[Ca(HPO4)(H2O)7]⁰(aq), dodecahedral, singlet, ligand bound by 1 phosphoryl O, protonated at phosphoryl O; ligand, in any protonation state: phosphate by B3LYP-D4/C-PCM with 12 explicit outer waters => mean Ca–O_phosphoryl distance 2.365 Å, Ca–water bond distance (avg.) 2.530 Å, n_HB donated to outer-shell waters 11, number of H-bonds accepted by the solute from the outer waters 10